DFT results

amorphous oxide with a metal composition of In:Ga:Zn = 2:3:1, Ga atom (bonded to 4 O; 3.03 Å from the defect) at interstitial H (charge +1; as a hydroxyl; nearest metals Ga at 2.6 Å, In at 2.6 Å, Ga at 2.7 Å, In at 2.8 Å and In at 3.0 Å) / r²SCAN (remark: not checked against measurements; a learned potential made the glass; without the cell's charged background, about 0.2 eV higher per unit of positive charge; with the core hole its sign may differ) / initial-state Ga 1s binding-energy shift (relative to its element's mean in the defect-free film): 0.21 eV / initial-state Ga 1s binding-energy shift (relative to the same atom without the defect): -0.05 eV
the reaction C2H4* → CH2CH* + H* on Al-terminated Al3Ti(110) / RPBE//rev-vdW-DF2 (remark: not checked against measurements) / reaction energy (each species adsorbed separately): 0.34 eV